DFT results

Task: estimate the MACE-MPA-0 (machine-learned potential) result for ZrTiGe2Si2 [C2].
Answer: B0 134 GPa

Task: estimate the SevenNet-0 (machine-learned potential) result for Ti2AlGaO6 [R3].
Answer: B0 177 GPa

Task: estimate the PET-OMat-S (machine-learned potential) result for Sc2AlIn3N6 [P2/m].
Answer: B0 175 GPa

Task: estimate the PBE result for Na2BrCl [P4/mmm].
Answer: B0 21 GPa

Task: estimate the MACE-MPA-0 (machine-learned potential) result for ZrSnGeSiO8 [P-1].
Answer: B0 189 GPa

Task: estimate the MACE-MPA-0 (machine-learned potential) result for Cs4SnPb3Cl12 [Im-3m].
Answer: B0 22 GPa

Q: What does PBEsol give for CoCu [P-6m2]?
A: The B0 is 197 GPa.

Q: What does PET-OMAD-S (machine-learned potential) give for In3BN4 [P-43m]?
A: The B0 is 170 GPa.